First-principles data

Compound  System  Method  Remark  Energy of mixing from ZnPbCl6 and ZnSiCl6 as such sheets [meV/atom]
PbZn3Si2Cl18  two-dimensional (2D) nanosheet  GGA-PBEsol  doubtful: the cell and its end members may not have kept one structure  0.722